Calculated properties

At the DFT-r2SCAN level, SnPb3O8 in Pm shows an average distance d_avg from Pb to the 7 nearest atoms of 2.242 angstrom and an average distance d_avg from Sn to the 7 nearest atoms of 2.167 angstrom.
At the BEEF-vdW level, CaCdF4 in P4/mmm shows a CaF2–CdF2 mixing energy (Fm-3m endmembers as reference) of 1.480 meV/atom.